DFT results

Calculations on the solute W on the (111) surface of Rh (Fm-3m) (unreconstructed, with the B step (close-packed, with a triangular microfacet), on the vicinal (332) surface with terraces 12.3 Å wide, one W per 8.0 Å of step) with PBEsol (remark: the same calculation in r2SCAN+rVV10 missed its lab check) yield a step binding energy (most stable step site vs. most stable terrace site, positive if the step is favored) of 0.56 eV, a shift in step-edge energy per unit length for terrace-to-step transfer of tungsten of -71 meV/Å, a log10 of the step-to-terrace site occupancy ratio (most stable site of each, dilute Boltzmann estimate at 25 °C) of 9.5, a log10 of the step-to-terrace site occupancy ratio (most stable site of each, dilute Boltzmann estimate at 200 °C) of 6.0 and a log10 of the step-to-terrace site occupancy ratio (most stable site of each, dilute Boltzmann estimate at 400 °C) of 4.2.